Computed values

junction of face-centered cubic copper (111) and hexagonal close-packed ruthenium (0001) with 6.8 chlorine atoms per square nanometer between them, from bottom to top, interface supercell of 13:12 surface cells, strain no more than 1.4%, close-packed rows 16° off those of the crystal before
functional: r2SCAN + Landauer transport
remark: this method missed its lab check on sharp joins of pure metals; an idealized interface
area-specific resistance: 2.70 fΩ m²
R̄ (incident from bottom Cu): 73.8 %
mean electron reflection probability for incidence from the upper Ru: 83.2 %
Landauer conductance per unit area: 0.2911 ×10¹⁵ S/m²

Σ77 (645)[11-2] symmetric tilt grain boundary in CsCl-type RhAl
functional: LAK + Landauer transport
remark: the same calculation in r2SCAN missed its lab check on pure metals' clean boundaries
area-specific resistance: 3.27 fΩ m²
1 − T̄ (T̄ = mean electron transmission probability): 57.0 %
Landauer conductance per unit area: 0.1745 ×10¹⁵ S/m²

Σ9 (110) twist grain boundary in fcc Al
functional: r2SCAN + Landauer transport
remark: this method missed its lab check
area-specific resistance: 0.481 fΩ m²
1 − T̄ (T̄ = mean electron transmission probability): 39.7 %
Landauer conductance per unit area: 0.8247 ×10¹⁵ S/m²

CsCl-type NiAl(110) / CsCl-type RhAl(110) junction, bottom layer first, strain at most 2%, close-packed rows parallel
functional: r2SCAN + Landauer transport
remark: this method missed its lab check on sharp joins of pure metals; an idealized interface
area-specific resistance: 2.29 fΩ m²
average reflected fraction of electrons incident from the lower NiAl crystal: 74.7 %
mean backscattering probability for electrons from the upper RhAl: 41.6 %
Landauer conductance per unit area: 0.2541 ×10¹⁵ S/m²

rock-salt TiC(001) / bcc Mo(110) junction, from bottom to top, interface supercell of 5:7 surface cells, strain no more than 1.5%, close-packed rows 9° off those of the crystal before
functional: LAK + Landauer transport
remark: the same calculation in r2SCAN missed its lab check on sharp joins of pure metals; an idealized interface
area-specific resistance: 6.63 fΩ m²
average reflected fraction of electrons incident from the lower TiC crystal: 61.7 %
mean electron reflection probability for incidence from the upper Mo: 89.9 %
Landauer conductance per unit area: 0.1143 ×10¹⁵ S/m²

Σ33 (714)[11-2] symmetric tilt grain boundary in CsCl-type NiAl
functional: r2SCAN + Landauer transport
remark: this method missed its lab check on pure metals' clean boundaries
area-specific resistance: 0.679 fΩ m²
1 − T̄ (T̄ = mean electron transmission probability): 41.0 %
Landauer conductance per unit area: 0.6042 ×10¹⁵ S/m²

fcc Cu(111) / D023 Al3Zr(114) junction, from bottom to top, interface supercell of 22:2 surface cells, strain no more than 2.1%, close-packed rows 7° off those of the crystal before
functional: PBEsol + Landauer transport
remark: the same calculation in r2SCAN missed its lab check on sharp joins of pure metals; an idealized interface
area-specific resistance: 1.70 fΩ m²
R̄ (incident from bottom Cu): 74.2 %
mean backscattering probability for electrons from the upper Al3Zr: 23.8 %
Landauer conductance per unit area: 0.2886 ×10¹⁵ S/m²

Σ9(771)/(-5-57)[1-10] asymmetric tilt GB in fcc Au
functional: LAK + Landauer transport
remark: the same calculation in r2SCAN missed its lab check; a lower structure may exist; may depend on the cell's size
area-specific resistance: 0.321 fΩ m²
mean probability of electron backscattering into the (771) grain for incidence from that grain: 24.2 %
mean probability of electron backscattering into the (-5-57) grain for incidence from that grain: 19.8 %
Landauer conductance per unit area: 0.6842 ×10¹⁵ S/m²

Pd3Si-terminated Fe2P-type Pd2Si(0001) / 7 atomic planes of N-terminated rock-salt TiN(111) / Pd3Si-terminated Fe2P-type Pd2Si(0001) junction, lowest layer named first, shared in-plane supercell holding 3:13:3 surface cells, peak strain 2.6%, angle between close-packed rows across the lower interface 7°, across the upper 7°, metal on the two sides in twinned orientations
functional: LAK + Landauer transport
remark: the same calculation in r2SCAN missed its lab check on sharp joins of pure metals; an idealized interface
area-specific resistance: 7.43 fΩ m²
1 − T̄ (T̄ = mean electron transmission probability): 78.5 %
Landauer conductance per unit area: 0.1056 ×10¹⁵ S/m²

face-centred cubic Al(111) contact with a 4-atomic-layer hexagonal close-packed Ru(0001) interlayer, bottom → top, strain ε_max = 3%, 0° between close-packed rows, aligned leads
functional: PBEsol + Landauer transport
remark: the same calculation in r2SCAN missed its lab check on sharp joins of pure metals; an idealized interface
area-specific resistance: 1.41 fΩ m²
1 − T̄ (T̄ = mean electron transmission probability): 68.1 %
Landauer conductance per unit area: 0.4812 ×10¹⁵ S/m²

bcc tungsten (110) junction with an approximately 10 Å thick melt-quenched Ta3SiN2 film at the interface, most stable of 3 small samples, stacking sequence given bottom to top, close-packed rows aligned
functional: r2SCAN + Landauer transport
remark: this method missed its lab check on sharp joins of pure metals; a learned potential made the glass
area-specific resistance: 4.25 fΩ m²
1 − T̄ (T̄ = mean electron transmission probability): 77.3 %
Landauer conductance per unit area: 0.1818 ×10¹⁵ S/m²

the Al-terminated θ-CuAl2(110) / about 10 Å of melt-quenched TiN / Al-terminated θ-CuAl2(110) junction, the lowest in energy of 3 small samples, listed from the bottom up, close-packed rows parallel
functional: r2SCAN + Landauer transport
remark: this method missed its lab check on sharp joins of pure metals; a learned potential made the glass
area-specific resistance: 5.02 fΩ m²
1 − T̄ (T̄ = mean electron transmission probability): 81.7 %
Landauer conductance per unit area: 0.1626 ×10¹⁵ S/m²

fcc Ir(111) / C54 TiSi2(001) junction, listed from the bottom up, matched at 3:1 surface cells, strained by up to 0.7%, close-packed rows parallel, with a the shortest axis and c the longest
functional: PBEsol + Landauer transport
remark: the same calculation in r2SCAN missed its lab check on sharp joins of pure metals; an idealized interface
area-specific resistance: 1.44 fΩ m²
R̄ (incident from bottom Ir): 79.9 %
mean backscattering probability for electrons from the upper TiSi2: 30.9 %
Landauer conductance per unit area: 0.3837 ×10¹⁵ S/m²

fcc Ir(111)/S/fcc Ir(111) junction with 3.5 S atoms per nm², bottom to top, close-packed rows parallel, leads twinned
functional: PBEsol + Landauer transport
remark: the same calculation in r2SCAN missed its lab check on sharp joins of pure metals; an idealized interface
area-specific resistance: 0.481 fΩ m²
1 − T̄ (T̄ = mean electron transmission probability): 47.7 %
Landauer conductance per unit area: 0.9917 ×10¹⁵ S/m²

fcc Cu(111) / Ti-terminated Mn5Si3-type Ti5Si3(10-10) junction, from bottom to top, interface supercell of 20:3 surface cells, strain no more than 1.8%, close-packed rows 3° off those of the crystal before
functional: r2SCAN + Landauer transport
remark: this method missed its lab check on sharp joins of pure metals; an idealized interface
area-specific resistance: 3.15 fΩ m²
R̄ (incident from bottom Cu): 83.0 %
mean backscattering probability for electrons from the upper Ti5Si3: 35.7 %
Landauer conductance per unit area: 0.1886 ×10¹⁵ S/m²

D022 Al3Nb(112) / 2.4 O atoms per nm² / D022 Al3Nb(112) junction, aligned leads with parallel close-packed rows, layers given bottom to top
functional: PBEsol + Landauer transport
remark: the same calculation in r2SCAN missed its lab check on sharp joins of pure metals; an idealized interface; sensitive to the cell, as the crystal has few channels
area-specific resistance: 6.14 fΩ m²
1 − T̄ (T̄ = mean electron transmission probability): 40.0 %
Landauer conductance per unit area: 0.06509 ×10¹⁵ S/m²

fcc-Rh(111)/rs-TiN(111)/fcc-Rh(111) with an N-terminated, 3-atomic-layer TiN film, bottom-to-top order, 9:7:9 commensurate interface supercell (surface cells per layer), max. strain 1.2%, layer-to-layer twist of close-packed rows 19°, then 19°, top and bottom electrodes aligned
functional: r2SCAN + Landauer transport
remark: this method missed its lab check on sharp joins of pure metals; an idealized interface; it has moments that may be an artifact
area-specific resistance: 2.71 fΩ m²
1 − T̄ (T̄ = mean electron transmission probability): 85.6 %
Landauer conductance per unit area: 0.3160 ×10¹⁵ S/m²

the bcc Mo(110) / 4 atomic planes of W2N (fcc metal with ordered N in half of its octahedral holes)(001) / bcc Mo(110) junction, listed from the bottom up, matched at 8:3:8 surface cells, strained by up to 2.6%, each crystal's close-packed rows turned from the last one's by 8° then 8°
functional: LAK + Landauer transport
remark: the same calculation in r2SCAN missed its lab check on sharp joins of pure metals; an idealized interface; a layer is distorted or partly rebuilt; a lower structure may exist
area-specific resistance: 2.54 fΩ m²
1 − T̄ (T̄ = mean electron transmission probability): 73.8 %
Landauer conductance per unit area: 0.2900 ×10¹⁵ S/m²

fcc-Ag GB Σ17(410) (symmetric tilt about [001])
functional: r2SCAN + Landauer transport
remark: this method missed its lab check
area-specific resistance: 0.125 fΩ m²
1 − T̄ (T̄ = mean electron transmission probability): 9.86 %
Landauer conductance per unit area: 0.7865 ×10¹⁵ S/m²

the N-terminated rock-salt TaN(111) / hcp Ru(0001) junction, listed from the bottom up, matched at 3:4 surface cells, strained by up to 0.2%, each crystal's close-packed rows turned from the last one's by 30°
functional: PBEsol+SOC + Landauer transport
remark: the same calculation in r2SCAN missed its lab check on sharp joins of pure metals; an idealized interface
area-specific resistance: 2.05 fΩ m²
average reflected fraction of electrons incident from the lower TaN crystal: 76.3 %
mean electron reflection probability for incidence from the upper Ru: 77.2 %
Landauer conductance per unit area: 0.3739 ×10¹⁵ S/m²

symmetric tilt grain boundary in hcp Os with tilt axis [1-210] and grain boundary plane (10-14)
functional: PBEsol+SOC + Landauer transport
remark: the same calculation in r2SCAN missed its lab check
area-specific resistance: 0.828 fΩ m²
1 − T̄ (T̄ = mean electron transmission probability): 54.1 %
Landauer conductance per unit area: 0.6533 ×10¹⁵ S/m²

asymmetric (-7 -4 5)/(-8 -1 -5) grain boundary with 78° misorientation in θ-CuAl2
functional: r2SCAN + Landauer transport
remark: this method missed its lab check on pure metals' clean boundaries
area-specific resistance: 0.947 fΩ m²
mean probability of electron backscattering into the (-7 -4 5) grain for incidence from that grain: 47.9 %
mean probability of electron backscattering into the (-8 -1 -5) grain for incidence from that grain: 47.3 %
Landauer conductance per unit area: 0.5022 ×10¹⁵ S/m²

fcc Rh(111) / one sheet of graphene / fcc Rh(111) junction, listed from the bottom up, matched at 13:16:13 surface cells, strained by up to 0.8%, each crystal's close-packed rows turned from the last one's by 14° then 14°, the two leads aligned, taking the sheet's zigzag rows
functional: LAK + Landauer transport
remark: the same calculation in r2SCAN missed its lab check on sharp joins of pure metals; an idealized interface; a layer is distorted or partly rebuilt
area-specific resistance: 1.66 fΩ m²
1 − T̄ (T̄ = mean electron transmission probability): 78.8 %
Landauer conductance per unit area: 0.4746 ×10¹⁵ S/m²

C54 TiSi2(001) / 7.7 F atoms per nm² / bcc Mo(110) junction, layers listed bottom to top, 4:11 surface-cell match, strain up to 2%, close-packed rows of each crystal rotated 13° from those of the previous one, a < b < c setting
functional: LAK + Landauer transport
remark: the same calculation in r2SCAN missed its lab check on sharp joins of pure metals; an idealized interface; a lower structure may exist
area-specific resistance: 4.10 fΩ m²
average reflected fraction of electrons incident from the lower TiSi2 crystal: 65.9 %
mean electron reflection probability for incidence from the upper Mo: 83.4 %
Landauer conductance per unit area: 0.1822 ×10¹⁵ S/m²

the Σ73 (981)[-111] symmetric tilt grain boundary in fcc Cu
functional: LAK + Landauer transport
remark: the same calculation in r2SCAN missed its lab check; may include another fault beside the boundary; a lower structure may exist; may depend on the cell's size; the boundary changed form in its last relaxation
area-specific resistance: 0.0565 fΩ m²
1 − T̄ (T̄ = mean electron transmission probability): 6.19 %
Landauer conductance per unit area: 1.095 ×10¹⁵ S/m²

asymmetric 46.4° grain boundary (12 -11 5)/(16 -3 -5) (Σ29) in bcc Mo
functional: PBEsol + Landauer transport
remark: the same calculation in r2SCAN missed its lab check
area-specific resistance: 0.923 fΩ m²
mean probability of electron backscattering into the (12 -11 5) grain for incidence from that grain: 52.9 %
mean probability of electron backscattering into the (16 -3 -5) grain for incidence from that grain: 54.0 %
Landauer conductance per unit area: 0.5797 ×10¹⁵ S/m²

the fcc Cu(111) / Zr-terminated P6/mmm Zr4Al3(10-10) junction, listed from the bottom up, matched at 15:3 surface cells, strained by up to 2.5%, each crystal's close-packed rows turned from the last one's by 16°
functional: r2SCAN + Landauer transport
remark: this method missed its lab check on sharp joins of pure metals; an idealized interface
area-specific resistance: 2.58 fΩ m²
R̄ (incident from bottom Cu): 79.8 %
mean backscattering probability for electrons from the upper Zr4Al3: 36.4 %
Landauer conductance per unit area: 0.2249 ×10¹⁵ S/m²

fcc Cu(111) / ~10 Å melt-quenched TiN / fcc Cu(111) junction, energy minimum of 3 small configurations, bottom-up stacking, close-packed rows parallel, lead orientations aligned
functional: r2SCAN + Landauer transport
remark: this method missed its lab check on sharp joins of pure metals; a learned potential made the glass
area-specific resistance: 4.50 fΩ m²
1 − T̄ (T̄ = mean electron transmission probability): 83.4 %
Landauer conductance per unit area: 0.1854 ×10¹⁵ S/m²

the fcc Cu(111) / D513 Ni2Al3(11-20) junction, listed from the bottom up, matched at 12:2 surface cells, strained by up to 2.8%, close-packed rows parallel
functional: LAK + Landauer transport
remark: the same calculation in r2SCAN missed its lab check on sharp joins of pure metals; an idealized interface
area-specific resistance: 0.793 fΩ m²
R̄ (incident from bottom Cu): 58.2 %
mean backscattering probability for electrons from the upper Ni2Al3: 15.6 %
Landauer conductance per unit area: 0.4656 ×10¹⁵ S/m²

MnP-type NiSi(010) / 4 atomic planes of bcc Ta(110) / bcc W(110) junction, stacking sequence from the bottom, 3:11:12 surface-cell match, coherency strain at most 0.9%, relative azimuthal rotation of close-packed rows between neighbours 7° then 29°
functional: PBEsol+SOC + Landauer transport
remark: the same calculation in r2SCAN missed its lab check on sharp joins of pure metals; an idealized interface; a lower structure may exist
area-specific resistance: 3.37 fΩ m²
average reflected fraction of electrons incident from the lower NiSi crystal: 64.2 %
mean electron reflection probability for incidence from the upper W: 72.6 %
Landauer conductance per unit area: 0.2027 ×10¹⁵ S/m²

symmetric tilt grain boundary in hcp Zr with tilt axis [1-210] and grain boundary plane (10-13)
functional: PBEsol + Landauer transport
remark: the same calculation in r2SCAN missed its lab check
area-specific resistance: 2.41 fΩ m²
1 − T̄ (T̄ = mean electron transmission probability): 59.7 %
Landauer conductance per unit area: 0.2474 ×10¹⁵ S/m²

the asymmetric 86° grain boundary (8 -9 1 5)/(4 -3 -1 -15) in hcp Ru
functional: r2SCAN + Landauer transport
remark: this method missed its lab check
area-specific resistance: 0.814 fΩ m²
mean probability of electron backscattering into the (8 -9 1 5) grain for incidence from that grain: 54.2 %
mean probability of electron backscattering into the (4 -3 -1 -15) grain for incidence from that grain: 60.1 %
Landauer conductance per unit area: 0.7023 ×10¹⁵ S/m²